Computed values

Crystal; Symmetry; Case; Method; Remark; Result
Cs2Sr2PAs; P4mm; neutral P_As, 24-atom cell, from the pure elements; PET-OMat-S (machine-learned potential); -; E_form 0.21 eV
Pt3Bi2Se2; I213; Te substituting for Se, 1 in 8; r2SCAN+SOC; doubtful: it includes the strain energy of another functional's geometry; substitution energy E_sub 0.26 eV